| formula | system | theory | remark | C_Q(⁶⁷Zn) [MHz] |
|---|---|---|---|---|
| amorphous InGaZnO4 with a low mass density of 4.75 g cm⁻³ | Zn atom (bonded to 4 O; to 5 O without the defect; 2.49 Å from the defect) at an O vacancy (charge 0; the missing O was bonded to 2 In, 1 Ga and 1 Zn; nearest metals Ga at 2.0 Å, Zn at 2.5 Å, In at 2.6 Å, In at 2.9 Å and Zn at 3.3 Å) | LAK on r2SCAN geometries | such values missed their lab check; a learned potential made the glass; the sign means little, as η is near 1 | 40.0 |